Calculations on hexagonal Pd₃La₇ [No. 186] (r²SCAN geometry) with r2SCAN yield a ballistic conductance per unit area across the (0001) plane of 0.300 ×10¹⁵ S/m², a ballistic conductance per unit area across the (101̄0) plane of 0.212 ×10¹⁵ S/m², a ballistic conductance per unit area across the (112̄0) plane of 0.215 ×10¹⁵ S/m² and a ballistic conductance per unit area across the (101̄1) plane of 0.272 ×10¹⁵ S/m². Calculations on an As_Ti center in rhombohedral ordered PbZr₀.₅Ti₀.₅O₃ [No. 160] (Δμi = 0 for all elements, relative to the elemental phases) with HSE06 (remark: a hybrid suits this metal reservoir poorly; not checked against measurements) yield a formation energy ΔEf with the Fermi level at the center of the bandgap of 6.58 eV, a thermodynamically stable charge state at EF = E_VBM + Eg/2 of 1 e, a formation energy at the VBM for charge state +1 of 4.62 eV and a formation energy at the VBM for charge state -1 of 9.56 eV.